Calculated properties

trigonal Br6Cs2IrLi (P-3m1, #164), Br-site Cl, 1 of 18 replaced; DFT-PBEsol; substitutional energy: -0.27 eV
CoIr2Zn, (110) film, ≈8 Å thick, Co → Ni substitution at the outermost Co sites; DFT-PBEsol; net magnetization: 0.24 μB per atom
trigonal Cu2KNaTe2 (P-3m1, #164), (11-20) slab, film thickness 4.4 Å; SCAN+rVV10; CBM depth below vacuum: 1.97 eV
tetragonal AlIn3Mg4 (P4/mmm, #123); vdW-DF-cx; electronic density of states near the Fermi level (within about 0.4 eV): 0.379 states/eV per atom
Cs4RuO4 (C2/m); MACE-MPA-0 (machine-learned potential) (remark: without LO-TO splitting); top zone-centre optical mode: 593 1/cm
TiNbO4 (Cm), neutral Nb vacancy (site 2 of 3), 36-atom cell; HSE12 (remark: doubtful: the run may have ended in a false, metastable or unconverged electronic or spin state); electronic density of states near the Fermi level (within about 0.4 eV): 0.220 states/eV per atom
rhombohedral As4BiSb3Sc4Y4 (R3m, #160); r2SCAN+SOC (remark: doubtful: it includes the strain energy of another functional's geometry); mixing energy relative to ScYAsSb and ScYAsBi in the R3m structure: 0.552 meV atom⁻¹
monoclinic Cl8Hg2PdRb2 (C2/m, #12), Cl-site F (1-fold site), 1 of 16 replaced; hybrid DFT (HSE06); substitutional energy: -1.06 eV
monoclinic Nb3Se8W (Cm, #8), sheet, 1-layer slab; DFT (r2SCAN) (remark: doubtful: it includes the strain energy of another functional's geometry); E_form: -0.87 eV/atom
Cu5As2O10 (P-1); GAM (remark: doubtful: the moment doesn't fit the electron count, so bands are partly filled on this k-mesh); largest local magnetic moment (spin contribution): 0.560 Bohr magnetons
monoclinic GaMg4Sn3Sr4 (Pm, #6); LAK (remark: doubtful: it includes the strain energy of another functional's geometry); mixing energy relative to SrMgSn and SrMgGa in the Pnma structure: 3.730 meV atom⁻¹
tetragonal Nb2Si2Ta (P4/mbm, #127), (100) slab, film thickness 10.0 Å; hybrid DFT (HSE06); calculated E_gap: 0.00 eV